Computed values

zinc-blende InP [F-43m] / AM05 / theoretical minimum direct band gap: 0.697 eV; vs expt.: band gap = 1.42 eV